Computed values

Compound, Symmetry, System, Method, Remark, Calculated VBM–CBM gap [eV], measured
YbOBr, P4/nmm, "freestanding sheet, number of layers: 2", sX-LDA, 4f levels left out, 5.5, -
Sc4IrCoNi2, R-3m, "(11-20) face, film thickness 6.6 Å", hybrid DFT (HSE06), -, 0.0, -
MnCu2Ga, Fm-3m, -, BEEF-vdW, -, 0.0, -
ordered Ba0.5Sr0.5Te, R-3m, "(10-10) face, film thickness 8.3 Å", hybrid DFT (HSE06), -, 1.4, -
Zr2PdH2, I4/mmm, "(100) face, film thickness 9.5 Å", r2SCAN+D3(BJ)-ATM, -, 0.0, -
Sc3Pt2Sn3, P-62m, -, hybrid DFT (HSE06), -, 0.0, -
In6GaBi2, -, "(001) film, about 8 Å thick (on the ordered crystal's own axes), with Hg for the outermost In", BLYP, -, 0.0, -
Hf2CoAu, P2_1/m, "(010) face, film thickness 4.2 Å", hybrid DFT (HSE06), -, 0.0, -
CoGa2, I4/mmm, -, hybrid DFT (HSE06), -, 0.0, -
2H-Au, -, -, OFR2, -, 0.0, "Au (phase not stated): band gap = 0 eV (a metal, no gap)"
SrSe2, C2/c, -, hybrid DFT (HSE06), -, 1.5, -
K2CdGeSe4, I-4, "(100) face, film thickness 3.8 Å", hybrid DFT (HSE06), -, 2.4, -
Si2Te2I, P-1, "freestanding sheet, number of layers: 4", HSE06+D3, -, 2.1, -
IrInO4, P21/c, "(001) surface, 5.2 Å film", r2SCAN+SOC, -, 0.2, -
Au2BrI, P42cm, "sheet, 1 layer", HSE06+D3(BJ), -, 2.8, -
BaCuGa2, Cmcm, -, hybrid DFT (HSE06), -, 0.0, -
Ba3Sn2, P4_32_12, "(100) face, film thickness 13.1 Å", DFT (LDA), -, 0.0, -
W7Ag, Cmmm, -, vdW-DF3-opt1, -, 0.0, -
FrTlCl3, Fm-3m, "(110) face, film thickness 11.7 Å", HISS, -, 2.3, -
Ti3CN2, Cmcm, "(010) face, film thickness 12.7 Å", hybrid DFT (HSE06), -, 0.0, -
Th4N2Bi2SO, C222, -, DFT (r2SCAN), -, 0.5, -
TaFe4Cd, F-43m, -, DFT (r2SCAN), -, 0.0, -
Co2Cu2Al, R-3m, -, hybrid DFT (HSE06), -, 0.0, -
InSn3Bi, P2_1/m, "(001) face, film thickness 8.7 Å", HSE12s+SOC, -, 0.0, -